First-principles data

r2SCAN+rVV10 predicts that (V_S + H) near the interface of monolayer MoS<sub>2</sub> with an overlying amorphous HfO<sub>2</sub> film (1.5 Å into the monolayer MoS2 from interface 1) (remark: one site in one model; shallow levels aren't counted; the passivant doesn't stay bonded at the defect; its depth differs with its charge; a broken-symmetry spin state) has a stable charge state with the Fermi level at the VBM of monolayer MoS<sub>2</sub> of 1 e and a stable defect charge at E<sub>C</sub> − E<sub>F</sub> = 0 in 1L MoS<sub>2</sub> of -1 e. r2SCAN+rVV10 predicts that Mo at the Al site near the interface of a-Al<sub>2</sub>O<sub>3</sub> on ML MoS<sub>2</sub> (2.9 Å into the amorphous Al2O3 from interface 1, at a site bonded to 4 O) (remark: one site in one model; shallow levels aren't counted) has a stable charge state with the Fermi level at the VBM of monolayer MoS<sub>2</sub> of 2 e and a stable defect charge at E<sub>C</sub> − E<sub>F</sub> = 0 in 1L MoS<sub>2</sub> of 1 e. r2SCAN+rVV10 predicts that the hydrogen interstitial (H_i) in the vicinity of the monolayer MoS<sub>2</sub>/a-SiO<sub>2</sub> interface (5.1 Å into the amorphous SiO2 from interface 2, bonded to 1 O at charge +1, bonded to 1 Si at charge -1) (remark: one site in one model; shallow levels aren't counted; its depth differs with its charge) has a stable charge state with the Fermi level at the VBM of monolayer MoS<sub>2</sub> of 1 e and a stable defect charge at E<sub>C</sub> − E<sub>F</sub> = 0 in 1L MoS<sub>2</sub> of -1 e.